According to HSE, tetragonal YPt3P (P4mm, #99) (-1% biaxial strain in the (001) plane) (remark: without LO-TO splitting) has a highest Γ-point phonon frequency of 458 cm^-1.
According to MACE-MPA-0+D3(BJ) (machine-learned potential), AlNbO4 (Cmmm) (remark: without LO-TO splitting) has a highest Γ-point phonon frequency of 801 cm^-1.
At the MACE-MPA-0 (machine-learned potential) level, rhombohedral NiB4 (R-3m, #166) (remark: without LO-TO splitting) shows a highest Γ-point phonon frequency of 733 cm^-1.
According to MACE-MPA-0 (machine-learned potential), orthorhombic trisilver arsenide (Ag3As) (Pmmn, #59) (remark: without LO-TO splitting) has a highest Γ-point phonon frequency of 136 cm^-1.
At the MACE-MPA-0 (machine-learned potential) level, tetragonal Zr4PdAg3 (P4/mmm, #123) (remark: without LO-TO splitting) shows a highest Γ-point phonon frequency of 166 cm^-1.
At the GGA-PBEsol level, Ca3ZnO4 (Cmmm) (-2.4% uniaxial strain along [001]) (remark: without LO-TO splitting) shows a highest Γ-point phonon frequency of 522 cm^-1.
At the r²SCAN level, rhombohedral BaSrS2O8 (R-3, #148) (remark: without LO-TO splitting) shows a highest Γ-point phonon frequency of 1168 cm^-1.
At the r2SCAN+D3(BJ)-ATM level, monoclinic KAgTl2O2 (Cm, #8) (remark: without LO-TO splitting) shows a highest Γ-point phonon frequency of 375 cm^-1.
According to MACE-MPA-0 (machine-learned potential), Cd2Zn2S3Te (P3m1) (remark: without LO-TO splitting) has a highest Γ-point phonon frequency of 302 cm^-1.
At the HISS level, ScGeIO6 (P312) (on the lattice of ScPbIO6) (remark: without LO-TO splitting) shows a highest Γ-point phonon frequency of 722 cm^-1.
According to DFT-LDA, trigonal Zr2SSeTe2 (P3m1, #156) (remark: without LO-TO splitting) has a highest Γ-point phonon frequency of 294 cm^-1.
At the HSE level, rhombohedral BaBi2Al2O7 (R32, #155) (remark: without LO-TO splitting) shows a highest Γ-point phonon frequency of 937 cm^-1.
According to HSE, rhombohedral Sr2ScBiO6 (R-3, #148) (remark: without LO-TO splitting) has a highest Γ-point phonon frequency of 732 cm^-1.
At the r²SCAN level, tetragonal Sc4InN5 (I4/m, #87) (remark: without LO-TO splitting) shows a highest Γ-point phonon frequency of 560 cm^-1.
At the HSE level, tetragonal GaAlNAs (P-4m2, #115) (on the lattice of GaAlNP) (remark: without LO-TO splitting) shows a highest Γ-point phonon frequency of 606 cm^-1.
According to PET-OMAD-S (machine-learned potential), tetragonal NbAg4 (I4/m, #87) (-3% biaxial strain in the (001) plane, other dimensions held) (remark: without LO-TO splitting) has a highest Γ-point phonon frequency of 214 cm^-1.